crystal & case & theory & remark & contact hyperfine parameter for O-17 [MHz] & ¹⁷O hyperfine coupling A$_{xx}$ (smallest-magnitude principal value) [MHz] & ¹⁷O hyperfine principal value (intermediate in magnitude) [MHz] & ¹⁷O HFC tensor principal value of greatest magnitude [MHz] \\
\hline
InGaZnO$_{4}$ with an amorphous structure & O atom (neighbours Ga at 1.97 Å (which has 4 O), Zn at 2.04 Å (4 O), Zn at 2.09 Å (4 O), In at 2.17 Å (4 O); 3.3 Å from the defect) at an O vacancy holding one H (charge 0; as H on metal; the missing O was bonded to 2 In, 1 Ga and 1 Zn; nearest metals Ga at 2.1 Å, In at 2.2 Å, Zn at 2.3 Å, In at 2.3 Å and Zn at 3.3 Å) & r2SCAN meta-GGA & not checked against measurements; a learned potential made the glass; the structure isn't a minimum in HSE06; it may ionize in a larger cell; this form is never the stable one in HSE06 & -52.9 & -44.0 & -44.1 & -70.5 \\
a-InGaZnO (In:Ga:Zn = 1:1:2) & O atom (neighbours Ga at 1.86 Å (which has 4 O), In at 2.10 Å (5 O), In at 2.11 Å (4 O); 3.51 Å from the defect) at an O vacancy (charge +1; the missing O was bonded to 1 In, 1 Ga and 2 Zn; nearest metals Zn at 1.8 Å, In at 2.0 Å, Zn at 2.3 Å, Ga at 2.5 Å and Zn at 3.2 Å) & LAK on r²SCAN geometries & not checked against measurements; a learned potential made the glass; it may ionize in a larger cell; this form is never the stable one in HSE06 & -68.2 & -59.7 & -60.2 & -84.7 \\
amorphous Ga-Zn oxide (Ga:Zn = 1:1) & O atom (neighbours Ga at 1.80 Å (which has 4 O), Ga at 1.86 Å (3 O), Zn at 2.03 Å (5 O); 3.07 Å from the defect) at an O vacancy (charge +1; the missing O was bonded to 2 Ga and 1 Zn; nearest metals Ga at 1.7 Å, Ga at 2.9 Å, Zn at 3.0 Å, Ga at 3.0 Å and Ga at 3.7 Å) & r2SCAN meta-GGA & not checked against measurements; a learned potential made the glass; this form is never the stable one in HSE06 & -53.3 & -43.9 & -44.4 & -71.6 \\
a-Ga-Zn-O (cation ratio Ga:Zn = 2:1) & O atom (neighbours Ga at 1.87 Å (which has 5 O), Ga at 1.92 Å (5 O), Zn at 1.93 Å (3 O); 1.81 Å from the defect) at an O vacancy holding one H (charge 0; as H on metal; the missing O was bonded to 2 Ga and 1 Zn; nearest metals Ga at 1.9 Å, Ga at 2.0 Å, Zn at 2.1 Å, Ga at 2.6 Å and Zn at 3.1 Å) & LAK on r²SCAN geometries & not checked against measurements; a learned potential made the glass; this form is never the stable one in HSE06 & -80.0 & -63.0 & -64.0 & -112 \\
a-InGaZnO (In:Ga:Zn = 1:3:2) & O atom (neighbours Zn at 1.99 Å (which has 5 O), Zn at 2.00 Å (4 O), Zn at 2.05 Å (4 O), In at 2.19 Å (5 O); 3.87 Å from the defect) at an O vacancy holding one H (charge 0; as H on metal; the missing O was bonded to 1 In and 3 Ga; nearest metals Ga at 1.7 Å, In at 2.2 Å, Ga at 2.3 Å, Ga at 2.4 Å and Ga at 3.0 Å) & LAK on r²SCAN geometries & not checked against measurements; a learned potential made the glass; this form is never the stable one in HSE06 & -27.9 & -20.3 & -20.5 & -42.9 \\
a-InGaZnO (In:Ga:Zn = 1:2:1) & O atom (neighbours Ga at 1.91 Å (which has 3 O), Zn at 1.97 Å (4 O), Zn at 2.04 Å (4 O), In at 2.47 Å (6 O); 3.07 Å from the defect) at an O vacancy (charge +1; the missing O was bonded to 1 In and 2 Ga; nearest metals Ga at 1.6 Å, Ga at 2.8 Å, In at 2.8 Å, In at 2.9 Å and Zn at 3.2 Å) & HSE06 on r²SCAN geometries & not checked against measurements; a learned potential made the glass; this form is never the stable one in HSE06 & -45.4 & -34.6 & -35.0 & -66.6 \\
amorphous In-Ga oxide (In:Ga = 1:5) & O atom (neighbours Ga at 1.84 Å (which has 4 O), Ga at 1.86 Å (4 O), In at 2.13 Å (5 O); 5.37 Å from the defect) at an O vacancy holding one H (charge 0; as H on metal; the missing O was bonded to 3 Ga; nearest metals Ga at 1.7 Å, Ga at 1.8 Å, Ga at 2.2 Å, Ga at 3.4 Å and Ga at 3.5 Å) & LAK on r²SCAN geometries & not checked against measurements; a learned potential made the glass; it may ionize in a larger cell; this form is never the stable one in HSE06 & -122 & -113 & -114 & -139 \\
a-In-Ga-O (cation ratio In:Ga = 1:1) & O atom (neighbours Ga at 1.88 Å (which has 4 O), In at 2.03 Å (4 O), In at 2.19 Å (5 O); 2.25 Å from the defect) at an O vacancy (charge +1; the missing O was bonded to 3 In and 1 Ga; nearest metals In at 1.9 Å, In at 2.1 Å, Ga at 2.4 Å, In at 2.6 Å and In at 3.8 Å) & LAK on r²SCAN geometries & not checked against measurements; a learned potential made the glass; this form is never the stable one in HSE06 & -54.2 & -45.1 & -45.2 & -72.4 \\
a-Ga-Zn-O (cation ratio Ga:Zn = 1:2) & O atom (neighbours Zn at 1.95 Å (which has 4 O), Zn at 1.96 Å (4 O), Zn at 1.97 Å (5 O), Zn at 2.08 Å (5 O); 2.37 Å from the defect) at interstitial H (charge 0; as H on metal; nearest metals Zn at 1.9 Å, Zn at 1.9 Å, Zn at 2.8 Å, Ga at 2.9 Å and Ga at 3.4 Å) & LAK on r²SCAN geometries & a learned potential made the glass; the structure isn't a minimum in HSE06; this form is never the stable one in HSE06 & -61.0 & -31.0 & -31.0 & -122 \\
a-Ga-Zn-O (cation ratio Ga:Zn = 1:5) & O atom (neighbours Ga at 1.84 Å (which has 3 O), Ga at 1.85 Å (4 O), Zn at 1.99 Å (4 O), Zn at 2.47 Å (5 O); 2.96 Å from the defect) at an O vacancy (charge +1; the missing O was bonded to 2 Ga and 1 Zn; nearest metals Ga at 1.6 Å, Ga at 1.9 Å, Zn at 2.2 Å, Zn at 3.0 Å and Zn at 3.4 Å) & r2SCAN meta-GGA & not checked against measurements; a learned potential made the glass; the structure isn't a minimum in HSE06; this form is never the stable one in HSE06 & -26.7 & -16.2 & -16.3 & -47.5 \\
Ga$_{2}$O$_{3}$ with an amorphous structure & O atom (neighbours Ga at 1.83 Å (which has 4 O), Ga at 1.92 Å (3 O), Ga at 2.04 Å (5 O), Ga at 2.29 Å (6 O); 2.67 Å from the defect) at an O vacancy (charge +1; the missing O was bonded to 3 Ga; nearest metals Ga at 1.9 Å, Ga at 2.4 Å, Ga at 3.0 Å, Ga at 3.2 Å and Ga at 3.7 Å) & LAK on r²SCAN geometries & not checked against measurements; a learned potential made the glass; this form is never the stable one in HSE06 & -74.3 & -61.4 & -61.8 & -99.9 \\
amorphous Ga-Zn oxide (Ga:Zn = 5:1) & O atom (neighbours Ga at 1.83 Å (which has 3 O), Ga at 1.87 Å (4 O), Zn at 1.89 Å (4 O); 3.31 Å from the defect) at an O vacancy (charge +1; the missing O was bonded to 3 Ga and 1 Zn; nearest metals Ga at 1.6 Å, Zn at 2.2 Å, Ga at 2.5 Å, Ga at 2.5 Å and Ga at 3.2 Å) & HSE06 on r²SCAN geometries & not checked against measurements; a learned potential made the glass; this form is never the stable one in HSE06 & -49.6 & -38.3 & -38.7 & -71.9 \\